Calculated properties

A 2D form of rhombohedral Sb2SSe2 [R3m] (3-layer slab) was studied in r2SCAN+D3(BJ) (remark: doubtful), where its CBM depth below vacuum equals 5.71 eV.